The Li_Hg defect (site 2 of 3) in cadmium mercury telluride (CdHg3Te4) (R3m, rhombohedral) (1 in 12) was studied in r2SCAN, where its lattice constant a equals 4.616 Å, its lattice constant c equals 45.46 Å, its mean distance from the doped site to its 4 nearest neighbours equals 2.732 Å and its change in volume per atom equals -1.413 %.
Within BLYP, the Tl_Cl^{0} defect (site 2 of 2) in silver copper thallium chloride (AgCuTl2Cl6) (I4/mmm, tetragonal) (30-atom cell, from the pure elements) (remark: doubtful: it includes the strain energy of another functional's geometry) is found to have a formation energy of 0.2 eV.
Within HISS, the (100) surface of SrAg2SbAs (P4/nmm) (4.6 Å film) is found to have a calculated band gap of 0.0 eV.
The (111) facet of magnesium rhodium carbide (Mg2Rh6C) (Fm-3m, cubic) (4.5 Å film) was studied in r2SCAN, where its mean distance to the nearest neighbour equals 2.175 Å, its distance between the film's outermost nuclei equals 2.558 Å and its shortest distance between two atoms equals 2.000 Å.
The (10-10) surface of Pd3Au3Ga2 (P-62m) (6.1 Å film) was studied in HSE06 (remark: doubtful: the k-mesh, or the interpolation on it, may be too coarse), where its work function equals 4.8 eV.
the BaO6Cl2 (010) surface (Fdd2, orthorhombic) (6.7 Å film) was studied in r2SCAN, where its calculated smallest direct gap equals 5.926 eV.
Within r2SCAN, the (100) surface of LiSrBi (Pnma) (16.2 Å film) (remark: doubtful: the cells may differ in a second way, such as a distortion that only some of them made, so their differences needn't come from the stated change) is found to have a calculated smallest direct gap of 0.805 eV.
The Zn_Co defect in silver cobalt fluoride (AgCoF4) (Cmmm, orthorhombic) (1 in 4) was studied in r2SCANh (remark: not the ground state; doubtful), where its calculated widest gap near the Fermi level equals 0.478 eV.
Within HSE06, the (010) surface of Ga2AlAsSe3 (Cm) (3.9 Å film) is found to have a mean distance to the nearest neighbour of 2.329 Å, a distance between the film's outermost nuclei of 3.027 Å and a shortest distance between two atoms of 2.302 Å.
Within PBEsol, the In_Pd^{0} defect (site 3 of 3) in calcium palladium indium antimonide (Ca2Pd4InSb3) (P-4m2, tetragonal) (30-atom cell) is found to have a density of states within about 0.4 eV of the Fermi level of 0.448 states/eV per atom.
Within GAM, Rb3K2CuP2 (R-3m) is found to have a bulk modulus of 17 GPa.
Within PBEsol, the P_i^{0} defect in Al3Ga4P3As4 (R3m, rhombohedral) (42-atom cell, from the pure elements) (remark: doubtful: it relaxed to a cell whose proportions differ from the given one's by over 8%) is found to have a formation energy of 2.7 eV.